DFT results

Calculations on Ta2ZrMoP4 in Pmm2 with DFT-PBEsol (remark: doubtful) yield an electron-phonon coupling constant λ of 0.101 and an electrons' mean free path at 300 K of 17.77 nm. Calculations on CuAl7 in C2/m with DFT-r2SCAN yield an electron-phonon coupling constant λ of 0.414 and an electrons' mean free path at 300 K of 15.07 nm. With DFT-r2SCAN, we obtain for W2Ru3Ir3 in Amm2 an electron-phonon coupling constant λ of 0.264 and an electrons' mean free path at 300 K of 13.07 nm. With DFT-r2SCAN, we obtain for CaYAgZn in F-43m an electron-phonon coupling constant λ of 0.384 and an electrons' mean free path at 300 K of 6.492 nm. Calculations on RuPt3 in Pmmm with DFT-r2SCAN yield an electron-phonon coupling constant λ of 0.518 and an electrons' mean free path at 300 K of 4.740 nm. Calculations on Ti2Si in Immm with DFT-r2SCAN yield an electron-phonon coupling constant λ of 0.352 and an electrons' mean free path at 300 K of 5.056 nm. Calculations on Zr2TaC3 in Immm with DFT-r2SCAN yield an electron-phonon coupling constant λ of 0.511 and an electrons' mean free path at 300 K of 7.278 nm. Calculations on Sc4As3Se in Cmmm (on the lattice of Sc4As3S) with DFT-r2SCAN yield an electron-phonon coupling constant λ of 0.170 and an electrons' mean free path at 300 K of 15.54 nm. Calculations on LaPtPdAu in Pmmm with DFT-r2SCAN yield an electron-phonon coupling constant λ of 0.193 and an electrons' mean free path at 300 K of 23.34 nm. With DFT-PBEsol, we obtain for NbVN2 in Pmm2 (superlattice with 1/1 periodicity) (remark: doubtful) an electron-phonon coupling constant λ of 0.097 and an electrons' mean free path at 300 K of 25.92 nm. Calculations on CaPd2Al in Pmmn with DFT-r2SCAN yield an electron-phonon coupling constant λ of 0.215 and an electrons' mean free path at 300 K of 16.39 nm. Calculations on B2 YCd with DFT-r2SCAN yield an electron-phonon coupling constant λ of 0.365 and an electrons' mean free path at 300 K of 4.769 nm. Calculations on Sc4BSe3 in Cmmm with DFT-r2SCAN yield an electron-phonon coupling constant λ of 0.231 and an electrons' mean free path at 300 K of 9.579 nm. With DFT-r2SCAN, we obtain for NbWSbP in Imm2 (on the lattice of NbWAsP) an electron-phonon coupling constant λ of 0.339 and an electrons' mean free path at 300 K of 8.817 nm. Calculations on NbZr3C2N2 in Cmmm with DFT-r2SCAN yield an electron-phonon coupling constant λ of 0.689 and an electrons' mean free path at 300 K of 4.808 nm. With DFT-PBEsol, we obtain for Nb2O3 in C2/c (remark: doubtful) an electron-phonon coupling constant λ of 0.310 and an electrons' mean free path at 300 K of 4.761 nm. With DFT-PBEsol, we obtain for LaCuGa2Al in Imm2 (in the unit cell of LaPtGa2Al) an electron-phonon coupling constant λ of 0.319 and an electrons' mean free path at 300 K of 11.67 nm. Calculations on WMoGeSi3 in Cm with DFT-r2SCAN yield an electron-phonon coupling constant λ of 0.090 and an electrons' mean free path at 300 K of 39.44 nm. Calculations on Ti2C in Fd-3m with DFT-r2SCAN yield an electron-phonon coupling constant λ of 0.173 and an electrons' mean free path at 300 K of 9.335 nm. Calculations on V in Im-3m with DFT-r2SCAN (remark: doubtful) yield an electron-phonon coupling constant λ of 1.886 and an electrons' mean free path at 300 K of 1.358 nm. In the lab, V (Im-3m) shows an electron–phonon coupling constant of 0.6 (empirical, from tunnelling or Tc measurements). Calculations on GeSb in Fm-3m (in the unit cell of AuSb) with DFT-PBEsol yield an electron-phonon coupling constant λ of 0.772 and an electrons' mean free path at 300 K of 9.029 nm. Calculations on NbTa2 in Fd-3m with DFT-r2SCAN yield an electron-phonon coupling constant λ of 0.766 and an electrons' mean free path at 300 K of 1.733 nm. With DFT-r2SCAN, we obtain for NbW3 in Immm an electron-phonon coupling constant λ of 0.175 and an electrons' mean free path at 300 K of 26.26 nm. Calculations on Ta3Nb3Ir2 in Pmm2 with DFT-r2SCAN yield an electron-phonon coupling constant λ of 0.296 and an electrons' mean free path at 300 K of 8.024 nm. With DFT-r2SCAN, we obtain for ZrNbAlC in P-3m1 (remark: doubtful) an electron-phonon coupling constant λ of 0.351. Calculations on L12 Cu3Al in Pm-3m with DFT-r2SCAN yield an electron-phonon coupling constant λ of 0.280 and an electrons' mean free path at 300 K of 18.68 nm. Calculations on TiPtCuAl in F-43m (in the unit cell of TiNiCuAl) with DFT-r2SCAN (remark: doubtful) yield an electron-phonon coupling constant λ of 0.274 and an electrons' mean free path at 300 K of 4.952 nm. Calculations on ZrNbAl4 in F-43m with DFT-r2SCAN yield an electron-phonon coupling constant λ of 0.284 and an electrons' mean free path at 300 K of 9.184 nm. With DFT-r2SCAN, we obtain for VAl2 in Cmmm (in the unit cell of TiAl2) an electron-phonon coupling constant λ of 0.428 and an electrons' mean free path at 300 K of 3.728 nm. Calculations on FeB-type TiSi (ε_biax = +0.5% in the (001) plane) with DFT-r2SCAN yield an electron-phonon coupling constant λ of 0.124 and an electrons' mean free path at 300 K of 15.19 nm. With DFT-r2SCAN, we obtain for WIr3 in Pm-3m an electron-phonon coupling constant λ of 0.533 and an electrons' mean free path at 300 K of 5.125 nm. Calculations on Mo2VSi6 in C222 (on the lattice of Ti2VSi6) with DFT-PBEsol yield an electron-phonon coupling constant λ of 0.203 and an electrons' mean free path at 300 K of 8.350 nm.